{"formula": "ordered Ge2.5Si0.5N4", "sg": "Pm", "case": "neutral Va_N (site 6 of 8), supercell size: 28 atoms, reference: pure elements", "xc": "PBEsol+D3", "remark": "doubtful: it includes the strain energy of another functional's geometry", "energy of formation [eV]": 2.60}
{"formula": "Cd4Hg2S5Te", "sg": "P1", "case": "neutral S interstitial, 24-atom cell, from the pure elements", "xc": "GGA-PBE", "energy of formation [eV]": 1.21}
{"formula": "ordered Al0.5Ga0.5N", "sg": "R-3m", "case": "neutral Va_N, supercell size: 28 atoms, reference: pure elements", "xc": "LDA", "remark": "doubtful: it includes the strain energy of another functional's geometry", "energy of formation [eV]": 4.38}
{"formula": "stishovite (silicon dioxide)", "case": "neutral O_i, in-plane strain: -3.6% biaxial, plane: (001), cell size: 24 atoms, μ_Si at the Si-rich limit", "xc": "WC", "remark": "doubtful: it includes the strain energy of another functional's geometry", "energy of formation [eV]": 9.62}
{"formula": "Y2CoGa8", "sg": "P4/mmm", "case": "neutral Va_Ga (site 2 of 3), supercell size: 33 atoms, reference: pure elements", "xc": "SevenNet-0 (machine-learned potential)", "energy of formation [eV]": 0.79}
{"formula": "WSSe", "sg": "P-3m1", "case": "neutral Va_S, supercell size: 24 atoms, reference: pure elements", "xc": "GGA-PBE", "remark": "doubtful: it includes the strain energy of another functional's geometry", "energy of formation [eV]": 3.16}
{"formula": "ordered CuIn0.5Al0.5O2", "sg": "C2/m", "case": "neutral Va_O (next to 2 Al, 1 Cu and 1 In), 32-atom supercell, -0.5% in-plane biaxial strain, (001)-oriented in the ordered crystal's frame, pure-element reservoirs", "xc": "GGA-PBEsol", "energy of formation [eV]": 4.00}
{"formula": "In2AlN3", "sg": "P3m1", "case": "neutral Va_In (site 3 of 4), supercell size: 36 atoms, reference: pure elements", "xc": "MACE-MPA-0 (machine-learned potential)", "energy of formation [eV]": 5.41}
{"formula": "ordered Zr0.5Ti0.5N", "sg": "Pmmn", "case": "neutral Va_Ti, supercell size: 32 atoms, reference: pure elements", "xc": "GGA-PBEsol", "remark": "doubtful: it includes the strain energy of another functional's geometry", "energy of formation [eV]": 3.80}
{"formula": "RuPd2NiGe2", "sg": "P-4m2", "case": "neutral Va_Ni, supercell size: 24 atoms, reference: pure elements", "xc": "r²SCAN", "energy of formation [eV]": 0.24}
{"formula": "Lu2IrAgBi2", "sg": "R3m", "case": "neutral Va_Bi (4-fold site), supercell size: 24 atoms, reference: pure elements", "xc": "rev-vdW-DF2", "remark": "doubtful: it includes the strain energy of another functional's geometry", "energy of formation [eV]": 2.91}
{"formula": "boron subphosphide", "sg": "R-3m", "case": "neutral Va_B (next to 6 B), supercell of 28 atoms, under phosphorus-rich conditions", "xc": "GGA-PBEsol", "energy of formation [eV]": 4.61}
{"formula": "titania(B)", "sg": "C2/m", "case": "neutral Va_O (site 2 of 4), supercell of 36 atoms, under oxygen-rich conditions", "xc": "MACE-MPA-0+D3(BJ) (machine-learned potential)", "energy of formation [eV]": 5.03}
{"formula": "germanium(IV) nitride", "sg": "I-43d", "case": "neutral Va_N, supercell of 28 atoms, under nitrogen-rich conditions", "xc": "PET-OMat-S (machine-learned potential)", "energy of formation [eV]": 2.18}
{"formula": "TaSTe", "sg": "I-4m2", "case": "neutral Va_Ta, supercell size: 24 atoms, reference: pure elements", "xc": "SevenNet-0 (machine-learned potential)", "energy of formation [eV]": 2.00}
{"formula": "RuSeTe", "sg": "Pmn21", "case": "neutral Se_i, supercell size: 24 atoms, reference: pure elements", "xc": "GGA-PBEsol", "remark": "doubtful: it includes the strain energy of another functional's geometry", "energy of formation [eV]": 3.85}
{"formula": "Ga2AlN3", "sg": "Imm2", "case": "neutral Va_N (next to 2 Al and 2 Ga), supercell size: 30 atoms, reference: pure elements", "xc": "PET-OMat-S (machine-learned potential)", "energy of formation [eV]": 3.55}
{"formula": "monoclinic HfO2", "sg": "P21/c", "case": "neutral Hf vacancy, 24-atom cell, O-rich", "xc": "MACE-MPA-0 (machine-learned potential)", "energy of formation [eV]": 4.80}
{"formula": "CsP4F13", "sg": "I-4", "case": "neutral Va_F (site 3 of 4), supercell size: 36 atoms, reference: pure elements", "xc": "LDA", "remark": "doubtful: it includes the strain energy of another functional's geometry", "energy of formation [eV]": 4.91}
{"formula": "ordered Hg0.6Zn0.4Se0.2Te0.8", "sg": "Cm", "case": "neutral Va_Te (site 4 of 4), supercell size: 30 atoms, reference: pure elements", "xc": "GGA-PBE", "remark": "doubtful: it includes the strain energy of another functional's geometry", "energy of formation [eV]": 1.04}
{"formula": "ordered Sn0.25Ge0.75", "sg": "P63mc", "case": "neutral Va_Ge (next to 3 Ge and 1 Sn), supercell of 32 atoms, under tin-rich conditions", "xc": "GGA-PBEsol", "remark": "doubtful", "energy of formation [eV]": 1.64}
{"formula": "Lu2CdS4", "sg": "I41/amd", "case": "neutral S_Cd, supercell size: 28 atoms, reference: pure elements", "xc": "GGA-PBEsol", "energy of formation [eV]": 3.03}
{"formula": "ordered Sr2Au2As0.5P0.5Bi", "sg": "Imm2", "case": "neutral P_Au (next to 2 As and 1 P), supercell size: 24 atoms, reference: pure elements", "xc": "GGA-PBE", "remark": "doubtful", "energy of formation [eV]": 0.80}
{"formula": "antifluorite lithia", "case": "neutral Va_O, supercell of 48 atoms, under lithium-rich conditions", "xc": "GGA-PBEsol", "energy of formation [eV]": 1.09}
{"formula": "FePtPd2Ni4", "sg": "P4mm", "case": "neutral Ni vacancy (next to 4 Ni, 4 Pd and 4 Pt), 32-atom cell, from the pure elements", "xc": "SevenNet-l3i5 (machine-learned potential)", "energy of formation [eV]": 1.02}
{"formula": "Cu3Au-type PdAu3", "case": "neutral C_i, supercell of 32 atoms, under palladium-rich conditions", "xc": "GGA-PBEsol", "remark": "doubtful: it includes the strain energy of another functional's geometry", "energy of formation [eV]": 2.38}
{"formula": "NbMoS4", "sg": "P-6m2", "case": "neutral Va_S (next to 3 Mo), supercell size: 24 atoms, reference: pure elements", "xc": "PBE+D3(BJ)", "energy of formation [eV]": 3.57}
{"formula": "thiospinel manganese thiochromite", "case": "neutral Va_Mn, supercell size: 28 atoms, reference: pure elements", "xc": "SevenNet-0 (machine-learned potential)", "remark": "not the ground state", "energy of formation [eV]": 1.21}
{"formula": "CsNC", "sg": "Amm2", "case": "neutral C_i, supercell size: 36 atoms, reference: pure elements", "xc": "LDA", "remark": "doubtful: it includes the strain energy of another functional's geometry", "energy of formation [eV]": -0.14}
{"formula": "2H-tungsten diselenide", "case": "neutral Va_Se, supercell of 24 atoms, under tungsten-rich conditions", "xc": "r2SCAN+rVV10", "remark": "doubtful: it includes the strain energy of another functional's geometry", "energy of formation [eV]": 2.30}
{"formula": "MgZn2O3", "sg": "P31m", "case": "neutral Zn vacancy (site 2 of 2), 36-atom cell, from the pure elements", "xc": "GGA-PBE", "remark": "doubtful: it includes the strain energy of another functional's geometry", "energy of formation [eV]": 6.15}
{"formula": "B12P6As3BiSb2", "sg": "Pm", "case": "neutral As_B (site 9 of 9), supercell size: 24 atoms, reference: pure elements", "xc": "rSCAN", "remark": "doubtful: it includes the strain energy of another functional's geometry", "energy of formation [eV]": 3.29}